{"compound": "silanol-terminated SiO₂ (α-cristobalite, (101) face) with 4.9 single ≡Si–OH sites per nm²", "system": "Si atom (in C3H8Si; bonded to 3 C, and to O of the surface) of the adsorbed product of the step O-SiMe3* + H → O-SiMe2(CH2)* + H2 (earlier: SiMe3(NMe2) binds at O-H and loses NMe2 as HNMe2), adsorbed at a surface density of 0.61 × 10¹⁴ per cm²", "method": "r2SCAN on r2SCAN+rVV10 geometries", "remark": "the product may have lower forms", "Bader charge of Si (ground state) [e]": 2.92, "Bader charge of Si (with the core hole, counting its charge) [e]": 2.28, "adsorbate's gain of Bader electrons with the core hole (which overstates the charge transfer)": 0.20}